Computed values

According to DFT-r2SCAN, an O atom (bonded to 1 In and 2 Ga at 1.84 to 2.32 Å) in amorphous In-Ga oxide (In:Ga = 1:2) (defect-free, quenched sample 3) (remark: such values missed their lab check; a learned potential made the glass) has a quadrupole coupling C_Q of ¹⁷O of 4.97 MHz and a field-gradient asymmetry η of 0.76. At the HSE06 on r2SCAN geometries level, an O atom (bonded to 1 In and 2 Ga at 1.88 to 2.26 Å) (the lower in coupling of 2 such) in amorphous In-Ga-O with In:Ga = 1:1 (quenched sample no. 5, free of defects) (remark: such values missed their lab check; a learned potential made the glass) shows a quadrupole coupling C_Q of ¹⁷O of 3.20 MHz. According to DFT-r2SCAN, an O atom (bonded to 1 In and 3 Zn at 1.94 to 2.22 Å) in amorphous In-Ga-Zn oxide (In:Ga:Zn = 5:1:6) (defect-free, quenched sample 5) (remark: such values missed their lab check; a learned potential made the glass) has a quadrupole coupling C_Q of ¹⁷O of 1.32 MHz and a field-gradient asymmetry η of 0.55. According to DFT-r2SCAN, an O atom (bonded to 2 Ga and 2 Zn; 2.74 Å from the defect) at an O vacancy holding one H (charge -1; as H on metal; the missing O was bonded to 3 Ga; nearest metals Ga at 1.7 Å, Ga at 1.8 Å, Ga at 2.2 Å, Zn at 2.9 Å and Ga at 3.1 Å) in amorphous Ga-Zn-O with Ga:Zn = 2:1 (remark: such values missed their lab check; a learned potential made the glass; metals trap two of the electrons) has a quadrupole coupling C_Q of ¹⁷O of 2.54 MHz and a field-gradient asymmetry η of 0.70. According to DFT-r2SCAN, an O atom (bonded to 3 In and 1 Ga at 2.02 to 2.29 Å) in In-Ga-Zn oxide (amorphous, 2:1:1 metal atomic ratio) (quenched sample no. 8, free of defects) (remark: such values missed their lab check; a learned potential made the glass; the sign means little, as η is near 1) has a quadrupole coupling C_Q of ¹⁷O of 2.10 MHz and a field-gradient asymmetry η of 0.91. At the DFT-r2SCAN level, an O atom (bonded to 3 Ga; 2.59 Å from the defect) at an O vacancy holding one H (charge +1; as H on metal; the missing O was bonded to 2 Ga and 1 Zn; nearest metals Ga at 1.7 Å, Ga at 2.2 Å, Zn at 2.7 Å, Ga at 2.9 Å and Ga at 3.5 Å) in In-Ga-Zn oxide (amorphous, 1:4:1 metal atomic ratio) (remark: such values missed their lab check; a learned potential made the glass) shows a quadrupole coupling C_Q of ¹⁷O of 4.57 MHz and a field-gradient asymmetry η of 0.56. According to HSE06 on r2SCAN geometries, an O atom (bonded to 1 In, 1 Ga and 1 Zn at 1.81 to 2.14 Å) in In-Ga-Zn oxide (amorphous, 1:2:1 metal atomic ratio) (quenched sample no. 7, free of defects) (remark: such values missed their lab check; a learned potential made the glass) has a quadrupole coupling C_Q of ¹⁷O of 5.62 MHz. At the LAK on r2SCAN geometries level, an O atom (bonded to 1 In, 1 Ga and 2 Zn; 3.87 Å from the defect) at interstitial H (charge +1; as a hydroxyl; nearest metals Ga at 2.5 Å, In at 2.6 Å, In at 2.8 Å, In at 3.1 Å and In at 3.3 Å) in In-Ga-Zn oxide (amorphous, 3:2:1 metal atomic ratio) (remark: such values missed their lab check; a learned potential made the glass) shows a quadrupole coupling C_Q of ¹⁷O of -2.37 MHz. At the HSE06 on r2SCAN geometries level, an O atom (neighbours Zn at 1.88 Å (which has 3 O), In at 2.01 Å (4 O), In at 2.08 Å (6 O); 2.96 Å from the defect) at an O vacancy holding one H (charge +1; as H on metal; the missing O was bonded to 1 In, 1 Ga and 1 Zn; nearest metals Ga at 1.9 Å, Zn at 2.2 Å, Zn at 2.7 Å, In at 3.0 Å and Ga at 3.7 Å) in amorphous In-Ga-Zn oxide (In:Ga:Zn = 2:1:2) (remark: such values missed their lab check; a learned potential made the glass) shows a quadrupole coupling C_Q of ¹⁷O of 5.45 MHz and a field-gradient asymmetry η of 0.15. According to DFT-r2SCAN, an O atom (neighbours Ga at 1.83 Å (which has 4 O), In at 2.06 Å (5 O), In at 2.11 Å (5 O); 2.66 Å from the defect) at an O vacancy (charge +2; the missing O was bonded to 2 In and 1 Ga; nearest metals In at 2.3 Å, Ga at 2.6 Å, In at 2.8 Å, Zn at 3.0 Å and In at 3.8 Å) in In-Ga-Zn oxide (amorphous, 4:1:1 metal atomic ratio) (remark: such values missed their lab check; a learned potential made the glass) has a quadrupole coupling C_Q of ¹⁷O of 5.41 MHz and a field-gradient asymmetry η of 0.25. At the HSE06 on r2SCAN geometries level, an O atom (bonded to 4 In; 2.98 Å from the defect) at interstitial H (charge +1; as a hydroxyl; nearest metals Ga at 2.4 Å, In at 2.6 Å, In at 2.7 Å, In at 2.8 Å and In at 3.1 Å) in amorphous In-Ga oxide (In:Ga = 3:1) (remark: such values missed their lab check; a learned potential made the glass) shows a quadrupole coupling C_Q of ¹⁷O of 2.91 MHz. According to HSE06 on r2SCAN geometries, an O atom (bonded to 2 In and 1 Ga at 1.92 to 2.18 Å) in amorphous In-Ga-O with In:Ga = 2:1 (quenched sample no. 4, free of defects) (remark: such values missed their lab check; a learned potential made the glass) has a quadrupole coupling C_Q of ¹⁷O of 5.09 MHz.